Calculated properties

* Ge10SiC (Cm), at 4 GPa: DFT-r2SCAN density of states N(E) averaged over approximately EF ± 0.4 eV 0.076 states/eV per atom